hybrid DFT (HSE06) run on CaCo2SiGa in I4mm (remark: without LO-TO splitting) finished: ω_max(Γ) = 424 cm^-1